According to RPBE//r²SCAN+rVV10, the reaction Cl* + H* → HCl(g) (recombinative desorption) at neighbouring atoms of two dimers in one row (Ge-Cl and Ge-H) on (001)-(2×1) surface of Si, clean away from the reaction site (2.36 nm² slab cell) (remark: not checked against measurements; a state with two lone dangling bonds may have a lower, spin-polarized form) has a reaction energy with products at infinite separation of 1.03 eV, a reaction energy ΔE before by-product desorption, products adsorbed of 1.03 eV and a product desorption energy of 0.01 eV.

At the PBEsol level, the (20-23)[1-210] symmetric tilt grain boundary in AlB2-type TiB2 (remark: not checked against measurements) shows a grain-boundary energy, γGB of 3.446 J/m2.